Crystal, Symmetry, Case, Method, Remark, Result
HfLi2K2Se4, C2/m, "neutral Se vacancy (V_Se) (3-fold site), calculated in a cell of 27 atoms", DFT (PBEsol), -, theoretical widest DOS gap near the Fermi level E_F 1.487 eV; theoretical HOMO-LUMO gap 0.158 eV
2H-TaS2, -, "Mo on the Ta site (Mo_Ta), 1 of 8 replaced", r2SCAN meta-GGA, doubtful: it includes the strain energy of another functional's geometry, ΔE_sub 0.66 eV
La2Ir, P-3m1, "(10-10) surface, 7.3 Å film", HSE06 hybrid DFT, doubtful: it includes the strain energy of another functional's geometry, surface energy 0.91 J/m^2
AgCo4Nb2Ti, C2/m, -, DFT (PBEsol), -, average volume per atom 13.3 Å3/atom
Ag3Pt (311) surface, Pm-3m, 7.3 Å thick film, HSE06 hybrid DFT, -, theoretical energy gap 0.00 eV
GaIn2Se3, C2/m, "Cd on the In site (Cd_In) (next to 1 In and 3 Se), 1 of 12 replaced", r2SCAN+D3(BJ), -, unit cell dimension a 11.14 Å; unit-cell parameter b 3.997 Å; c 14.89 Å; mean dopant-site bond length (CN = 4) 2.690 Å; volumetric strain based on volume per atom 0.496 %
Zn3Pt2Ge2, P63/mmc, "In on the Zn site (In_Zn) (9-fold site), 1 of 18 replaced", OFR2, -, density of states within about 0.4 eV of the Fermi energy 0.286 states/eV per atom
NbScSi (100) surface, I4/mmm, 3.8 Å thick film, HSE06 hybrid DFT, -, theoretical energy gap 0.00 eV
MnSr3N3, Cmcm, "neutral N self-interstitial (N_i), 28-atom host supercell, chemical potentials taken from the elemental phases", DFT (PBEsol), -, formation enthalpy 0.11 eV
AlCoTi (100) surface, I4mm, 5.6 Å thick film, HSE06 hybrid DFT, -, density of states within about 0.2 eV of the Fermi energy 0.290 states/eV per atom; spin polarisation in the vicinity of the Fermi level -3.30 %; maximum local spin moment 1.753 Bohr magnetons
RuVNb4, P4/mmm, "Pd on the Ru site (Pd_Ru), 1 of 4 replaced", r2SCAN meta-GGA, -, density of states within about 0.4 eV of the Fermi energy 0.944 states/eV per atom
Ni3Ga2Al, P-3m1, "(11-20) surface, 8.1 Å film", DFT (PBEsol), -, surface energy 1.47 J/m^2
AlGa4P3As2, R3m, -, DFT (PBEsol), -, lowest zone-centre optic mode frequency (negative when imaginary) 46.22 cm^-1
Pt3V, Pm-3m, "Mg on the Pt site (Mg_Pt), 8.33% Mg substitution", r2SCAN meta-GGA, -, density of states within about 0.4 eV of the Fermi energy 0.770 states/eV per atom; spin polarisation in the vicinity of the Fermi level 75.37 %; total spin moment per cell 6.763 Bohr magnetons; maximum local spin moment 1.894 Bohr magnetons
ScAs, -, "(001)-cut slab, ca. 14 Å thick, outermost scandium exchanged for lutetium", r2SCAN-L, -, density of states within about 0.2 eV of the Fermi energy 0.111 states/eV per atom
GaInAl4Se6, Cm, -, PET-OMAD-S+D3(BJ) (machine-learned potential), -, heat of formation -0.56 eV atom⁻¹